the gas-phase dissociation GeMe3(CH2tBu) → GeMe2(CH2tBu) + CH3 was studied in B2GP-PLYP-D3(BJ)//ωB97X-D3(BJ) (remark: not checked against measurements), where its bond dissociation energy at 0 K equals 3.33 eV.